SnGe3I8 (R-3m), sheet, 1 layer
functional: rVV10
mean nearest-neighbor separation: 3.071 Å
out-of-plane distance between the outermost atoms: 3.660 Å
a-axis lattice constant: 8.675 Å

GeS (R3m), Bi substituting for Ge, under -3% of biaxial strain in the (0001) plane, 1 in 16
functional: DFT (PBE)
a-axis lattice constant: 3.684 Å
cell length c: 10.90 Å
mean dopant-site bond length (CN = 3): 2.792 Å
volumetric strain based on volume per atom: 2.680 %

sodium niobate (NaNbO₃) (R3c), (11-20) facet, 5.5 Å film
functional: r2SCAN meta-GGA
electron affinity: 2.28 eV

SnGeSSe (Pmc2₁), two-dimensional crystal, 2 layers
functional: DFT-LDA
remark: doubtful
cleavage energy: 0.53 J/m²

Cd₂SiGeAs₄ (I-4)
functional: DFT (PBEsol)
polycrystalline transverse sound velocity: 2.392 km/s
θD^el: 274.4 K

VMo3Co4Si4 (P-43m)
functional: AM05
maximum site-projected spin moment: 0.491 μ_B

NiCu₅(010) (Cmmm), 10.6 Å film
functional: DFT (PBEsol)
mean nearest-neighbor separation: 2.470 Å
distance between the top and bottom atomic planes of the slab: 8.751 Å
min. internuclear distance: 2.450 Å

Sn2BrI3 (P3m1)
functional: HSE06@PBE
computed max. energy gap near EF: 2.273 eV
computed highest occupied to lowest unoccupied eigenvalue gap: 2.273 eV

CuIn₂(010) (C2/m), 8.9 Å film
functional: DFT (PBE)
surface energy γ: 0.42 J/m²

Al₂AsP (P3m1), neutral vacancy on the aluminum sublattice (next to 1 As and 3 P), 32-atom cell
functional: r2SCAN meta-GGA
remark: doubtful: the moment doesn't fit the electron count, so bands are partly filled on this k-mesh
M_tot per cell: 1.727 μ_B
maximum site-projected spin moment: 0.235 μ_B

BaSeS₃(001) (P2₁/m), 13.6 Å film
functional: HSE06@PBE
electron affinity: 3.53 eV

Al₂CTe(11-20) (R3m), 16.3 Å film
functional: DFT (PBEsol)
electron work function: 4.48 eV

TiSnS₄(110) (Imma), 10.0 Å film
functional: HSE06 hybrid DFT
IP: 6.76 eV

B20 ruthenium monosilicide
functional: DFT (PBEsol)
volume per atom: 12.9 Å³ per atom

HfZrSi₂O₈ (I-4m2), aluminum incorporated on the silicon sublattice (site 2 of 2), 1 in 6
functional: DFT (PBE)
remark: doubtful: the moment doesn't fit the electron count, so bands are partly filled on this k-mesh
M_tot per cell: 0.517 μ_B
maximum site-projected spin moment: 0.056 μ_B

CoAg(11-20) (P-6m2), 5.4 Å film
functional: DFT (PBE)
remark: doubtful
electronic density of states near the Fermi level (within about 0.2 eV): 1.222 states/eV per atom